First-principles data

amorphous InGaZnO4 (a-InGaZnO4), O atom (of a hydroxyl; neighbours Zn at 2.05 Å (which has 4 O), Zn at 2.09 Å (5 O), In at 2.28 Å (6 O); H at 0.971 Å; 0.97 Å from the defect) at interstitial H (charge +1; as a hydroxyl; nearest metals Zn at 2.3 Å, Zn at 2.3 Å, Zn at 2.5 Å, In at 2.6 Å and Ga at 2.9 Å) by LAK on r2SCAN geometries (remark: such values missed their lab check; a learned potential made the glass) → ¹⁷O quadrupole coupling constant (C_Q) -6.13 MHz, asymmetry ηQ of the quadrupole coupling tensor 0.21